Simulation summary

LDA gives neutral S_Si in a sheet of silicon(II) sulfide (periodic cell with 48 atoms) (remark: doubtful) a vacuum work function of 5.57 eV.